Task: estimate the DFT-r2SCAN result for Sc<sub>2</sub>Mg<sub>5</sub>Al (Amm2).
Answer: states at the Fermi level 0.58 per eV per atom

Q: What does DFT-r2SCAN give for MoPt12In3 (P4/mmm)?
A: The states at the Fermi level is 0.55 per eV per atom.

Task: estimate the r²SCAN+rVV10 result for monoclinic FePtTe4 (P2/m).
Answer: states at the Fermi level 0.40 per eV per atom

Q: What does DFT-r2SCAN give for Ba<sub>2</sub>Pt<sub>6</sub>ZnSi (R-3m)?
A: The states at the Fermi level is 0.20 per eV per atom.

Q: What does DFT-r2SCAN give for CePdGa<sub>6</sub> (P4/mmm)?
A: The states at the Fermi level is 0.33 per eV per atom.

Task: estimate the DFT-r2SCAN result for Y<sub>2</sub>Pt<sub>3</sub>AgGe<sub>4</sub> (P-4m2).
Answer: states at the Fermi level 0.43 per eV per atom

Task: estimate the DFT-r2SCAN result for ScRhPtCu (Pmmm).
Answer: states at the Fermi level 0.50 per eV per atom

Q: What does DFT-r2SCAN give for Y2IrAl7Ge4 (P-421m)?
A: The states at the Fermi level is 0.18 per eV per atom.

Q: What does DFT-r2SCAN give for Hf2Ni3Cu2 (C2/m)?
A: The states at the Fermi level is 0.70 per eV per atom.

Q: What does r²SCAN+rVV10 give for BaBi<sub>4</sub>O<sub>6</sub>Cl<sub>2</sub> (I4/mmm)?
A: The states at the Fermi level is 0.078 per eV per atom.

Q: What does DFT-r2SCAN give for NiTi<sub>3</sub>S<sub>6</sub> (R-3)?
A: The states at the Fermi level is 0.43 per eV per atom.

Q: What does DFT-r2SCAN give for Sc<sub>2</sub>CrC<sub>2</sub> (C2/m)?
A: The states at the Fermi level is 0.38 per eV per atom.

Q: What does DFT-r2SCAN give for Sc<sub>4</sub>IrAg<sub>3</sub> (R-3m)?
A: The states at the Fermi level is 0.71 per eV per atom.

Task: estimate the DFT-r2SCAN result for silver orthoborate (R32).
Answer: states at the Fermi level 0.14 per eV per atom

Q: What does DFT-r2SCAN give for Y<sub>6</sub>AlSi<sub>2</sub> (Immm)?
A: The states at the Fermi level is 0.61 per eV per atom.

Q: What does DFT-r2SCAN give for Hf<sub>3</sub>NiPdAuAl<sub>3</sub> (P-6)?
A: The states at the Fermi level is 0.29 per eV per atom.